Crystal & Space group & Functional & Result \\
\hline
Ag$_2$RuBr$_4$F$_2$ & C2/m & r2SCAN+rVV10 & mean Bader charge (Ag) 0.57 e; mean Bader charge (Ru) 1.50 e; mean Bader charge (Br) -0.35 e; mean Bader charge (F) -0.62 e \\
Mg$_2$ScSbO$_6$ & R3 & r2SCAN & hole mass (in the ab plane) 5.5 m_e; hole mass (along c) 4.2 m_e \\
Y$_2$Ru intermetallic & I4/mmm & r2SCAN+rVV10 & absorption of a small sphere in water (400 to 700 nm) 18 μm²/μm³; absorption of a small sphere in water (700 to 1350 nm) 5.5 μm²/μm³ \\
CdCu4Er & F-43m, cubic & r2SCAN & unscreened plasma energy of free electrons 4.80 eV; lowest plasmon 10.01 eV; plasmonic quality −ε1/ε2 at 633 nm 0.42; sunlight absorbed by an opaque piece 38 %; daylight through a 10 nm film 23 %; mean interband ε2 from 800 to 2500 nm 31 \\